Calculated properties

- the (100) surface of rutile (P42/mnm) GeO2, with water at a chemical potential of -1.5 eV from a free molecule's energy at 0 K, lowest termination found: r2SCAN+rVV10 (remark: not checked against measurements) E_s 1.48 J m⁻², water areal density 0 H2O per nm²